DFT results

r²SCAN run on amorphous InGaZnO4 of low density (5.24 g/cm³), O atom (bonded to 1 In and 2 Zn at 1.87 to 2.00 Å), defect-free, quenched sample 3 (remark: such values missed their lab check; a learned potential made the glass) finished: ¹⁷O C_Q = 5.13 MHz, EFG tensor asymmetry = 0.64